Simulation summary

At the DFT (r2SCAN) level, TaNbP4 in No. 2 shows an average distance between Ta and its 11 nearest neighbours of 2.759 Å.